First-principles data

| Formula | Symmetry | Case | Theory | Theoretical band gap [eV] | experiment |
|---|---|---|---|---|---|
| monoclinic InYSi2O7 | C2 | - | DFT (PBEsol) | 3.40 | - |
| triclinic InAlGa2Y2N6 | P1 | - | HSE06@PBE | 3.22 | - |
| orthorhombic GaLiSSe | Pmn21 | (100) surface plane, slab thickness = 5.8 Å | DFT (PBEsol) | 1.93 | - |
| β-MnNi | - | (110) surface plane, slab thickness = 4.1 Å | r2SCAN meta-GGA | 0.00 | bulk MnNi (L1_0, P4/mmm): band gap 0 eV (a metal, no gap) |
| orthorhombic SnGeO4 | P21212 | (010) surface plane, slab thickness = 5.1 Å | HSE06@PBE | 2.24 | - |
| TiO2 | - | (110) film, about 10 Å thick | DFT-LDA | 1.22 | - |
| monoclinic LaBO3 | - | - | DFT (PBE) | 4.09 | - |
| rhombohedral Sn3TiS4TeSe3 | R3m | - | HSEsol | 0.00 | - |